First-principles data

1. hexagonal NbSe2(0001) contact to cubic Si(110), coincidence cell 3: r2SCAN+rVV10 with HSE06 band edges (remark: this method failed a lab check: a barrier's change between two metals on one substrate) barrier height Φ_Bn 0.173 eV, barrier height Φ_Bp 0.943 eV
2. tetragonal TaP(103) contact to orthorhombic ScAlN2(010) [wurtzite (10-10)], coincidence cell 3: r2SCAN+rVV10 with HSE06 band edges (remark: this method failed a lab check: a barrier's change between two metals on one substrate) barrier height Φ_Bn 1.99 eV, barrier height Φ_Bp 2.22 eV
3. ferroelectric orthorhombic HfO2(100) covered by cubic SrO(100): r2SCAN+rVV10 work of separation per unit area 1.42 J/m², smallest cross-interface atomic separation 2.14 angstrom, interfacial dipole energy -3.17 eV
4. defect chalcopyrite ZnIn2Se4(100) on top of orthorhombic SrZrO3(010), coincidence cell 2: r2SCAN+rVV10 with HSE06 band edges ΔE_v (ZnIn2Se4 relative to SrZrO3) 0.134 eV, ΔE_c (ZnIn2Se4 relative to SrZrO3) -3.35 eV
5. β-Zr2N2S(0001) covered by t-ZrO2(101): r2SCAN+rVV10 work of separation per unit area 2.81 J/m², smallest cross-interface atomic separation 2.06 angstrom, interfacial dipole energy 0.396 eV
6. CsCl-type ErMg(111) contact to grossite CaAl4O7(100): r2SCAN+rVV10 with HSE06 band edges (remark: this method failed a lab check: a barrier's change between two metals on one substrate; 4f levels left out) barrier height Φ_Bn 1.05 eV, barrier height Φ_Bp 4.83 eV
7. GaN–a-Ba0.6Zr0.4O1.4 interface: r²SCAN (remark: a learned potential made the glass) mass density of the insulator 5.02 g cm⁻³, relative permittivity of the insulating film at optical frequencies 3.52
8. vertical MoSi2N4/BiITe heterostructure of monolayers: HSE06 with r2SCAN's spin-orbit shift calculated band gap E_g of BiITe 1.17 eV, calculated band gap E_g of MoSi2N4 2.40 eV
9. TaN(11-20) [P-62m] covered by 3C-Ag(100), coincidence cell 2: r2SCAN+rVV10 work of separation per unit area 1.27 J/m², smallest cross-interface atomic separation 2.21 angstrom, contact potential difference Φ(Ag) − Φ(TaN) -0.843 eV
10. Imm2 SrSi6N8(010) on P63mc CdSe(11-20): r2SCAN+rVV10 with HSE06 band edges ΔE_v (SrSi6N8 relative to CdSe) -0.180 eV, ΔE_c (SrSi6N8 relative to CdSe) 2.80 eV
11. Fm-3m Au(111) on Pnma Ru2Si(010): r2SCAN+rVV10 work of separation per unit area 2.99 J/m², smallest cross-interface atomic separation 2.46 angstrom, contact potential difference Φ(Au) − Φ(Ru2Si) 0.199 eV
12. Cmcm CrB(111) on Pnma BaCu2S2(100), fit 2: r2SCAN+rVV10 smallest cross-interface atomic separation 1.94 angstrom, interfacial dipole energy 0.267 eV